We ran PET-OMat-S (machine-learned potential) on the (110) surface of Mn2NiZn (P4/mmm) (8.3 Å film) and found that its surface formation energy is 1.56 J/m².
When the (110) surface of B2 NiMn (Pm-3m) (10.1 Å film) is calculated with MEAM (force field), the surface formation energy is 1.18 J/m².
When the (11-20) face of rhombohedral CdHgSTe (R3m, no. 160) (6.6 Å thick film) is calculated with PET-OMat-S (machine-learned potential), the surface formation energy is 0.15 J/m².
We ran PET-OMAD-S (machine-learned potential) on the (11-20) face of trigonal Cd2HgSeTe2 (P3m1, no. 156) (4.5 Å thick film) and found that its surface formation energy is 0.20 J/m².
We ran DFT (PBEsol) on the (010) face of monoclinic KO3Cl (8.4 Å thick film) and found that its surface formation energy is 0.18 J/m².
We ran DFT (PBE) on the (10-11) face of MgSiO3 ilmenite (3.9 Å thick film) (remark: doubtful: it includes the strain energy of another functional's geometry) and found that its surface formation energy is 1.41 J/m².
When the (100) face of orthorhombic titanium vanadium cobalt silicide (TiVCo2Si2) (Pmn21, no. 31) (5.4 Å thick film) is calculated with DFT (r2SCAN), the surface formation energy is 2.92 J/m².
We ran PET-OMat-S (machine-learned potential) on the (10-10) face of hexagonal CoAl intermetallic (P63/mmc, no. 194) (4.6 Å thick film) (remark: doubtful: the cells may differ in a second way, such as a distortion that only some of them made, so their differences needn't come from the stated change) and found that its surface formation energy is 1.22 J/m².